Simulation summary

r²SCAN on HSE06 geometries gives Mg on B's site next to a vacancy of N in BN [F-43m] (charge -1, spin 1/2, about Cs symmetry, nucleus: B with 3 N at 1.54 to 1.55 Å, with the most spin) an e²qQ/h for ¹¹B of -1.16 MHz and a local spin population from Voronoi analysis of 0.538 electrons.